First-principles data

- gaseous ScCl3(NHMe2)⁺, doublet, in loosely held pieces, cation of: trichloro(dimethylamine)scandium: ωB97X-D3(BJ) shortest Sc–Cl interatomic distance 2.229 Å, Sc–N interatomic distance 4.130 Å
- gaseous ScCl3(CO)⁻, doublet, anion of: carbonyltrichloroscandium: ωB97X-D3(BJ) distance from the Sc centre to the nearest ligand Cl atom 2.367 Å, max. central atom-ligand distance d(Sc-Cl) 2.380 Å, Sc–C interatomic distance 2.185 Å, smallest C–Sc–Cl bond angle 103 °, maximum C–Sc–Cl valence angle 112 °, narrowest Cl–Sc–Cl angle 110 °